First-principles data

Q: What does DFT-r2SCAN give for a Zn atom (bonded to 4 O; 3.75 Å from the defect) at interstitial H (charge +1; as a hydroxyl; nearest metals Zn at 2.4 Å, Zn at 2.5 Å, Zn at 2.5 Å, Zn at 2.6 Å and Zn at 2.6 Å) in amorphous Ga-Zn oxide (Ga:Zn = 1:5) (remark: not checked against measurements; a learned potential made the glass; without the cell's charged background, about 0.2 eV higher per unit of positive charge; with the core hole its sign may differ)?
A: The Zn 1s XPS binding energy shift (initial-state approximation) referenced to the mean of all Zn sites in the defect-free film is 0.15 eV and the Zn 1s binding energy shift in the initial-state approximation, relative to the same atom without the defect is -0.02 eV.

Q: What does DFT-r2SCAN give for an In atom (bonded to 5 O; 3.29 Å from the defect) at interstitial H (charge +1; as a hydroxyl; nearest metals Zn at 2.3 Å, Zn at 2.4 Å, In at 2.7 Å, Zn at 2.9 Å and Zn at 3.2 Å) in amorphous In-Zn oxide (In:Zn = 1:3) (remark: not checked against measurements; a learned potential made the glass; includes a lasting rearrangement of the glass; without the cell's charged background, about 0.2 eV higher per unit of positive charge; with the core hole its sign may differ)?
A: The In 1s XPS binding energy shift (initial-state approximation) referenced to the mean of all In sites in the defect-free film is 0.13 eV and the In 1s binding energy shift in the initial-state approximation, relative to the same atom without the defect is -0.02 eV.

Q: What does DFT-PBEsol give for the noncentrosymmetric orthorhombic Pca2₁ polymorph of Hf0.5Zr0.5O2 ((101) film, in-plane biaxial strain -1%, a single quasi-random Hf16Zr16O64 configuration, best (lowest) unconstrained path found for reversing P in 32 f.u.) (remark: not checked against measurements)?
A: The polarisation switching barrier is 52.2 meV per formula unit.

Task: estimate the r2SCAN on r2SCAN+rVV10 geometries result for a free-standing (111) film of 6 cation layers cut from polar orthorhombic (Pca21) Hf0.5Zr0.5O2 (polar axis c, Hf and Zr in alternate planes, 1×2 cell, with 2 × (OH⁻ added on the positive face and H⁺ added on the negative face), doped with 1 Si for Hf per 91 Å² cell, dopants in the outermost cation layer at the polarization's positive face) (remark: not checked against measurements; includes a lasting rearrangement of the host).
Answer: dissolution energy of SiO2 (α-cristobalite) with formation of monoclinic HfO2 0.805 eV per Si

Q: What does transition-state theory on ωB97M-V//r2SCAN+rVV10 with a CCSD(T) cluster correction give for the reaction GeCl2(g) + Cl* → GeCl3* (insertion in a surface bond) at a surface Sn atom next to Ge on Cl-covered Ge(001)-2×1 (2.56 nm² cell) (remark: not checked against measurements)?
A: The log10 of the number of barrier crossings per second per free site from the gas at 1 Torr, 300 °C is -0.5, the log10 of the number of barrier crossings per second per free site from the gas at 1 Torr, 400 °C is -0.3, the log10 of the number of barrier crossings per second per free site from the gas at 1 Torr, 500 °C is -0.1, the log10[k(300 °C)/s⁻¹], starting from the adsorbed state is 8.6, the log10[k(400 °C)/s⁻¹], starting from the adsorbed state is 9.2 and the log10[k(500 °C)/s⁻¹], starting from the adsorbed state is 9.6.

Q: What does r2SCAN+rVV10 give for one HF molecule in amorphous As2Se3 network (single-cell bottleneck, center-to-nearest-atom distance 2.24 Å in the pristine glass, closest approach 2.04 Å between H and Se) (remark: not checked against measurements; a learned potential made the glass; a lower path may be missing)?
A: The energy barrier for permeation from the gas phase to the highest saddle point on the most favourable path through the glass is 0.28 eV, the migration barrier from the lowest-energy site to the highest saddle point on the most favorable path through the glass is 0.81 eV and the ZPE-corrected minus uncorrected permeation barrier is 0.04 eV.

Q: What does LAK on r2SCAN geometries give for an O atom (bonded to 2 Ga and 2 Zn; 3.89 Å from the defect) at interstitial H (charge -1; as a hydroxyl; nearest metals Zn at 2.4 Å, Zn at 2.5 Å, Ga at 2.6 Å, Ga at 2.7 Å and Zn at 2.7 Å) in amorphous Ga-Zn-O with Ga:Zn = 1:1 (remark: such values missed their lab check; a learned potential made the glass; metals trap two of the electrons; includes a lasting rearrangement of the glass)?
A: The C_Q(¹⁷O) is 2.31 MHz.

Q: What does r2SCAN+rVV10 give for a free-standing (10-10) film of 6 cation layers cut from wurtzite (P63mc) GaN (2×1 cell, bare) (remark: not checked against measurements)?
A: The longitudinal surface stress along the 6.37 Å edge of the surface cell (negative if compressive) is -1.96 N/m, the tension-positive surface stress at right angles to the cell's 6.37 Å side is -1.14 N/m and the shear surface stress abs(f12) (axis 1 along the 6.37 Å lattice vector) is 0.00 N/m.

Q: What does harmonic transition-state theory on rev-vdW-DF2 give for SiH2Cl2* dissociation into SiH2Cl* and Cl* on the Si-terminated (112) surface of tetragonal WSi2 with 18.5 preadsorbed W atoms per nm² (simulation cell of 1.24 nm² in the surface plane) (remark: this method missed its lab check on clean surfaces' barriers; the layer is metastable; only an estimate, as no saddle converged; further bonds break past the saddle)?
A: The reactive sticking coefficient at 300 °C (log10) is 0.0.

Task: estimate the r2SCAN+rVV10 result for fluorinated anatase TiO2(001), with 4.7 terminal F per nm², after replacing 4.7 O per nm² by 2 F each (1.28 nm² cell) (remark: a rebuilt layer, which a real surface needn't reach).
Answer: energy of the highest occupied electronic state in the slab's upper half, with the vacuum level at zero -9.42 eV and conduction band minimum of the slab's upper half relative to vacuum -6.64 eV

Q: What does PBEsol on HSE06 geometries give for Ga-site Fe complexed with Ga-site Hf in beta-Ga2O3 (C2/m) (charge +1, spin 5/2, on the Ga site with 6 O at a mean 2.00 Å and the Ga site with 6 O at a mean 2.00 Å, about C1 symmetry, nucleus: Fe with 6 O at 1.92 to 2.18 Å, part of the defect and with the most spin) (remark: transition-metal guests' couplings missed their lab check; the orbital term is left out, and may be large)?
A: The isotropic hyperfine constant a of iron-57 is -16.5 MHz and the axial component T of the ⁵⁷Fe hyperfine tensor (A∥ = a_iso + 2T) is 0.17 MHz.

Task: estimate the RPBE ΔSCF on r2SCAN+rVV10 geometries result for a surface Si atom (bonded to 2 Si and 4 Ti, and to S of the adsorbate; level with the adsorbate-free surface's top heavy atom) beside intact adsorbed SO2 on clean C54 TiSi2(001) surface (surface coverage 0.64 nm⁻²) (remark: its lab check passed, but had no case like this; the thin slab distorts; the surface is metastable, as it has a lower form; at best metastable, as a reacted form is lower).
Answer: Si 2p3/2 core-level binding energy relative to EF (calibrated against one experimental peak) 99.46 eV and Si 2p3/2 binding energy shift relative to the substrate peak 0.38 eV